Computed values

crystal, space group, case, method, remark, energy of substitution [eV]
ZrVC2, "R-3m, no. 166", "Ta substituting for vanadium (Ta_V), 1 in 7", SevenNet-0 (machine-learned potential), -, -0.49
WMoS3Se, P3m1, "Nb substituting for W, 1 in 4", MACE-MPA-0+D3(BJ) (machine-learned potential), -, -0.40
TiTaSi2, "P-6m2, no. 187", "Mo substituting for Ta (Mo_Ta), 1 in 9", PET-OMAD-S (machine-learned potential), doubtful, 0.19
Se, P3121, "I substituting for Se, 1 in 27", r2SCAN+D3(BJ), doubtful: it includes the strain energy of another functional's geometry, 0.95
InGaPAs, "P3m1, no. 156", "Zn substituting for In (Zn_In) (next to 3 As and 1 P), 1 in 8", DFT (PBEsol), -, -0.05
TaWMoN3, P3m1, "Hf substituting for W, 1 in 4", r2SCAN+rVV10, doubtful: it includes the strain energy of another functional's geometry, -4.19
Hf2S3Se, "P3m1, no. 156", "P substituting for S (P_S) (site 3 of 3), 1 in 12", MACE-MPA-0+D3(BJ) (machine-learned potential), -, 2.30
Zr2Rh, "I4/mcm, no. 140", "Pd substituting for Rh (Pd_Rh), 1 in 8", DFT (r2SCAN), -, 0.34
Ga2Al2N3P, P3m1, "S substituting for P, 1 in 4", DFT (PBEsol), -, -0.34
inverse spinel cadmium stannate, "Imma, no. 74", "N substituting for O (N_O) (next to 3 Cd and 1 Sn), 1 in 16", SevenNet-0 (machine-learned potential), -, 4.43
monoclinic niobium ditelluride, "C2/m, no. 12", "Ta substituting for Nb (Ta_Nb) (site 1 of 2), 1 in 9", r2SCAN+D3(BJ), -, 0.40
scandium phosphate, "I-4, no. 82", "Pb substituting for Sc (Pb_Sc), 1 in 4", DFT (PBEsol), doubtful: it includes the strain energy of another functional's geometry, 7.72
potassium tetrafluorogallate, "I-4m2, no. 119", "Zn substituting for Ga (Zn_Ga), 1 in 5", r2SCAN+D3(BJ), doubtful: it includes the strain energy of another functional's geometry, 4.19
Cd2SnGeO6, "R3, no. 146", "Sb substituting for Ge (Sb_Ge), 1 in 4", DFT (r2SCAN), doubtful: it includes the strain energy of another functional's geometry, 1.21
CsRbCl2, "P4/mmm, no. 123", "S substituting for Cl (S_Cl), 1 in 16", MACE-MPA-0 (machine-learned potential), -, 3.03
zirconia, "P4_2/nmc, no. 137", "Y substituting for Zr (Y_Zr), 1 in 8", DFT (r2SCAN), -, 2.48
niobium pyrophosphate, "Pa-3, no. 205", "vanadium substituting for Nb, 1 in 4", DFT (PBEsol), doubtful, -0.50
Ti5Nb, "P6/mmm, no. 191", "Sc substituting for Ti (Sc_Ti) (14-fold site), 1 in 30", DFT (r2SCAN), -, 0.24
PdPtGe, "P1, no. 1", "Si substituting for Ge (Si_Ge) (site 1 of 3), 1 in 9", DFT (r2SCAN), -, -0.66
SnGeSiN4, "Imma, no. 74", "Al substituting for Ge (Al_Ge), 1 in 4", DFT (r2SCAN), -, -1.40
fcc lanthanum, "Fm-3m, no. 225", "substitutional Cd (Cd_La), 1 in 27", PET-OMAD-S (machine-learned potential), -, -1.18
Li6F5Cl, "P2/m, no. 10", "O substituting for F (O_F) (site 2 of 3), 1 in 10", DFT-LDA, doubtful: it relaxed to a cell whose proportions differ from the given one's by over 8%, 3.71
Ba2F2BrCl, "P4mm, no. 99", "Se substituting for Cl (Se_Cl), 1 in 4", DFT (PBEsol), -, 3.37
MgMn4O6, "P-1, no. 2", "Fe substituting for Mn (Fe_Mn) (site 1 of 2), 1 in 12", DFT (PBEsol), -, 0.84